First-principles data

VTiB2 [Amm2, No. 38], m/n superlattice, m = 3, n = 3 by r2SCAN → density of states within about 0.4 eV of the Fermi energy 0.442 states/eV per atom